[rSCAN] Si6CGe5 (Pmm2), In dopant on a Si site (site 2 of 4), substituted fraction x = 1/12 (remark: doubtful: it includes the strain energy of another functional's geometry): energy of substitution = -0.36 eV
[r2SCAN+D3(BJ)] SnSSe (Cm), Br dopant on a Se site (site 4 of 4), substituted fraction x = 1/8 (remark: doubtful: it includes the strain energy of another functional's geometry): energy of substitution = -0.21 eV
[PBE+D3] ordered Ga0.375Al0.625P (P3m1), S dopant on a P site (next to 2 Al and 2 Ga), substituted fraction x = 1/16 (remark: doubtful: it includes the strain energy of another functional's geometry): energy of substitution = 0.25 eV
[PBEsol] ordered Ga0.5Al0.5P (P3m1), Zn dopant on an Al site, substituted fraction x = 1/9: energy of substitution = 1.40 eV
[PET-OMat-S (machine-learned potential)] hcp Au (P63/mmc), Cd substituting for Au, 1 in 36: energy of substitution = -0.65 eV
[PBE] WSiC2 (P63mc), P dopant on a C site (4-fold site), substituted fraction x = 1/16: energy of substitution = -0.50 eV
[RPBE] Li2SrHfGe2 (P-62m), Bi dopant on a Ge site (next to 6 Li), substituted fraction x = 1/12 (remark: doubtful: it includes the strain energy of another functional's geometry): energy of substitution = -0.18 eV
[vdW-DF-cx] HfZrVN3 (P3m1), Ti dopant on a Zr site, substituted fraction x = 1/4 (remark: doubtful: it includes the strain energy of another functional's geometry): energy of substitution = -0.12 eV
[PBE+D3(BJ)] cubic perovskite CsCdF3 (Pm-3m), Ba dopant on a Cs site, substituted fraction x = 1/8 (remark: doubtful: it includes the strain energy of another functional's geometry): energy of substitution = -1.38 eV
[PBE+D3(BJ)] Bi3SbTe6 (P1), As dopant on a Te site (site 1 of 6), substituted fraction x = 1/18 (remark: doubtful): energy of substitution = 0.86 eV
[MS2] ordered MoS1.5Se0.5 (P-1), In dopant on a Mo site (next to 4 S and 2 Se), substituted fraction x = 1/8 (remark: doubtful: it includes the strain energy of another functional's geometry): energy of substitution = 5.18 eV
[PET-OMat-S (machine-learned potential)] Zr2Rh4AlPb (R-3m), Sc dopant on a Zr site, substituted fraction x = 1/8: energy of substitution = -0.32 eV
[PET-OMat-S (machine-learned potential)] In4PN3 (P-43m), Te dopant on a P site, substituted fraction x = 1/4: energy of substitution = 0.74 eV
[PBEsol] Si3C (P3m1), P dopant on a C site, substituted fraction x = 1/9: energy of substitution = -0.62 eV
[LDA] ordered Si1.5Ge0.5C (I-4m2), P dopant on a C site, substituted fraction x = 1/10 (remark: doubtful: it includes the strain energy of another functional's geometry): energy of substitution = 0.47 eV
[r2SCAN+SOC] CrB-type NbB (Cmcm), C substituting for B, 1 in 14 (remark: doubtful: it includes the strain energy of another functional's geometry): energy of substitution = 1.63 eV